First-principles data

With GFN1-xTB (tight binding), we obtain for Ge13C [I-4m2] (+1% biaxial strain in the (001) plane) a density of states N(E) averaged over approximately EF ± 0.4 eV of 0.098 states/eV per atom, a ΔE vs. the undeformed cell of 1.632 meV/atom and a mean in-plane stress σ∥ (positive = tensile) of 1.136 GPa.
With MS-B86bl, we obtain for Y3InO [Pm-3m] a density of states N(E) averaged over approximately EF ± 0.4 eV of 0.650 states/eV per atom.